Simulation summary

silicon (space group Fd$\bar{3}$m, #227), lattice Si atom given an initial recoil energy, individual trajectory, 144-atom cell, T = 0 K, struck atom bound to 4 Si atoms and given 10.9 eV of kinetic energy, directed about 3° from [$\bar{1}$$\bar{1}$$\bar{1}$] and 69° from the direction of a bonding partner, Si atom 4.0 Å forward along the recoil axis at a lateral offset of 2.0 Å by r2SCAN molecular dynamics (remark: from the last frame, without relaxing) → residual Si vacancy count 1, final count of defect atoms (interstitials + shifted atoms + antisites) 1, number of atoms relocated to another lattice site of their own species 0.00, final displacement of the primary knock-on atom 4.9 Å